{"compound": "a-HfO₂ (6.7 OH/nm²)", "system": "reaction [C4H9S]* + ZrCp(NMe2)3 → NMe2* + [C4H9S]Zr(C5H5)(NMe2)2 (ZrCp(NMe2)3 = (cyclopentadienyl)tris(dimethylamido)zirconium) at a full inhibitor layer of butanethiol (bound by BuSH + OH* → C4H9S* + H2O; 3.3 per nm²), 1.19 nm² supercell, gas pressure 10 Pa", "method": "transition-state theory on optB88-vdW//r²SCAN+rVV10", "remark": "not checked against measurements; from a constrained structure, not a true saddle; one patch of a glass that a learned potential made; with estimated vibrations", "log10 of the net rate per site in s⁻¹ at 150 °C, for this reaction in the absence of competing ones": -9.6, "log10 of the net rate per site in s⁻¹ at 250 °C, for this reaction in the absence of competing ones": -8.8, "log10 of the net rate per site in s⁻¹ at 350 °C, for this reaction in the absence of competing ones": -8.3}